Computed values

Task: estimate the DFT-PBE result for AlIn3O6 (space group R3).
Answer: lattice parameter a 5.381 Å and unit-cell edge length c 14.23 Å

Task: estimate the DFT-PBEsol result for ordered Ta0.5Nb0.5P (space group Imm2).
Answer: lattice parameter a 3.308 Å, unit-cell parameter b 3.323 Å and unit-cell edge length c 11.30 Å

Q: What does DFT (LDA) give for TaNb2CN2 (space group Immm)?
A: The lattice parameter a is 3.103 Å, the unit-cell parameter b is 4.378 Å, the unit-cell edge length c is 9.306 Å, the density is 10.69 g/cm³, the nearest-neighbor distance averaged over all atoms is 2.171 Å and the minimum atomic pair distance r_min is 2.160 Å.

Task: estimate the DFT-PBEsol result for Li substituting for Pd (next to 2 Pd, 8 Si and 4 Ti) in TiMoPd2Si4 (space group P4/mmm) (1 in 8).
Answer: lattice parameter a 4.104 Å, unit-cell edge length c 6.549 Å, average distance from the dopant site to its 14 nearest neighbors 2.813 Å and relative variation of the volume per atom -0.066 %

Q: What does DFT-PBE give for ordered Sn0.5Ge0.5 (space group Fmmm)?
A: The lattice parameter a is 5.479 Å, the unit-cell parameter b is 6.096 Å, the unit-cell edge length c is 11.49 Å, the density is 6.622 g/cm³, the nearest-neighbor distance averaged over all atoms is 2.727 Å and the minimum atomic pair distance r_min is 2.600 Å.

Task: estimate the DFT-PBEsol result for In substituting for Mg (next to 1 S and 3 Se) in Mg3SSe2 (space group Imm2) (1 out of 15).
Answer: lattice parameter a 4.149 Å, unit-cell parameter b 12.50 Å, unit-cell edge length c 5.867 Å, average distance from the dopant site to its 4 nearest neighbors 2.719 Å and relative variation of the volume per atom 1.897 %

Q: What does DFT-PBE give for Sc2AlN3 (space group I4/mmm)?
A: The lattice parameter a is 3.125 Å, the unit-cell edge length c is 13.07 Å, the density is 4.135 g/cm³, the nearest-neighbor distance averaged over all atoms is 2.103 Å and the average distance d_avg from Al to the 6 nearest atoms is 2.168 Å.

Q: What does DFT-PBEsol give for YSc2N3 (space group P2/m)?
A: The lattice parameter a is 5.643 Å, the unit-cell parameter b is 3.260 Å and the unit-cell edge length c is 7.979 Å.

Task: estimate the DFT-PBEsol result for Ti substituting for Ta in ordered Ta0.5Nb0.5As (space group Imm2) (11.1% Ti doping, +0.5% biaxial strain in the (001) plane ({001} in the parent tetragonal cell)).
Answer: lattice parameter a 3.442 Å, unit-cell parameter b 3.460 Å, unit-cell edge length c 11.55 Å, average distance from the dopant site to its 6 nearest neighbors 2.588 Å and relative variation of the volume per atom 0.015 %

Task: estimate the DFT (r2SCAN) result for ordered Hf0.5Zr0.5O2 (space group I4_1/a).
Answer: lattice parameter a 5.066 Å, unit-cell edge length c 10.40 Å, density 8.303 g/cm³, nearest-neighbor distance averaged over all atoms 2.052 Å and minimum atomic pair distance r_min 2.046 Å

Task: estimate the DFT (r2SCAN) result for B substituting for N in CaN2 (space group I4/mmm) (1 out of 16).
Answer: lattice parameter a 3.608 Å, unit-cell edge length c 6.019 Å, average nearest-neighbor distance at the doped site 1.293 Å and relative variation of the volume per atom 2.568 %

Task: estimate the DFT (r2SCAN) result for Sn substituting for Ga in β-HGaO2 (space group Pmn21) (1 in 8).
Answer: lattice parameter a 3.028 Å, unit-cell parameter b 4.409 Å, unit-cell edge length c 4.997 Å, average distance from the dopant site to its 6 nearest neighbors 2.166 Å and relative variation of the volume per atom 5.639 %

Task: estimate the DFT-PBE result for S substituting for P (site 1 of 3) in Ga2Al2NP3 (space group Pm) (16.7% S-doped).
Answer: lattice parameter a 6.409 Å, unit-cell parameter b 3.757 Å, unit-cell edge length c 6.443 Å, average distance from the dopant site to its 4 nearest neighbors 2.424 Å and relative variation of the volume per atom 0.274 %

Task: estimate the DFT-PBEsol result for CdMg3SeTe3 (space group Pmm2).
Answer: lattice parameter a 4.489 Å, unit-cell parameter b 8.997 Å and unit-cell edge length c 6.302 Å

Task: estimate the DFT (r2SCAN) result for N substituting for O (site 3 of 3) in CdMg4O5 (space group I-4m2) (10% N).
Answer: lattice parameter a 3.339 Å, unit-cell edge length c 23.06 Å, average distance from the dopant site to its 4 nearest neighbors 2.051 Å and relative variation of the volume per atom 1.604 %

Task: estimate the DFT (r2SCAN) result for β-Sn3N4.
Answer: lattice parameter a 8.856 Å, unit-cell edge length c 3.439 Å, density 5.859 g/cm³, nearest-neighbor distance averaged over all atoms 2.032 Å and minimum atomic pair distance r_min 2.028 Å
When Sn3N4 (γ, spinel, Fd-3m) is measured, the density is 7.42 g/cm³.

Q: What does PBE+D3(BJ) give for MoAsF (space group R3m)?
A: The lattice parameter a is 3.031 Å, the unit-cell edge length c is 18.05 Å, the density is 6.586 g/cm³, the nearest-neighbor distance averaged over all atoms is 2.306 Å and the avg. interlayer spacing is 6.017 Å.

Task: estimate the DFT-PBEsol result for F substituting for O (site 2 of 4) in LaTaO4 (space group Cmc21) (1 in 16).
Answer: lattice parameter a 3.944 Å, unit-cell parameter b 14.80 Å, unit-cell edge length c 5.572 Å, average distance from the dopant site to its 2 nearest neighbors 2.151 Å and relative variation of the volume per atom 0.348 %

Q: What does DFT (r2SCAN) give for La substituting for Y in YB2C2 (space group P4/mbm) (1 out of 8)?
A: The lattice parameter a is 5.344 Å, the unit-cell edge length c is 3.638 Å, the average distance from the dopant site to its 16 nearest neighbors is 2.779 Å and the relative variation of the volume per atom is 1.900 %.

Task: estimate the DFT-PBE result for ordered Mg0.5Zn0.5Se (space group P4/mmm).
Answer: lattice parameter a 3.848 Å, unit-cell edge length c 5.446 Å, density 5.099 g/cm³, nearest-neighbor distance averaged over all atoms 2.721 Å and minimum atomic pair distance r_min 2.721 Å

Q: What does DFT-PBE give for Zn substituting for Al in ScAlAs2 (space group R-3m) (1 out of 7)?
A: The lattice parameter a is 3.822 Å, the unit-cell edge length c is 18.74 Å, the average distance from the dopant site to its 6 nearest neighbors is 2.716 Å and the relative variation of the volume per atom is 0.331 %.

Q: What does DFT-PBE give for elpasolite Cs2LiLuCl6?
A: The lattice parameter a is 10.55 Å.
Experimentally, it has a = 10.409 Å (elpasolite).

Q: What does DFT (r2SCAN) give for Si substituting for Al (6-fold site) in Al2O3 (space group R3m) (1 in 14)?
A: The lattice parameter a is 3.010 Å, the unit-cell edge length c is 17.48 Å, the average distance from the dopant site to its 6 nearest neighbors is 1.886 Å and the relative variation of the volume per atom is 1.302 %.

Q: What does PBE+D3(BJ) give for P substituting for Se (site 1 of 3) in HfPtSSe3 (space group P3m1) (1 out of 12)?
A: The lattice parameter a is 3.685 Å, the unit-cell edge length c is 10.98 Å, the average distance from the dopant site to its 3 nearest neighbors is 2.360 Å and the relative variation of the volume per atom is -2.051 %.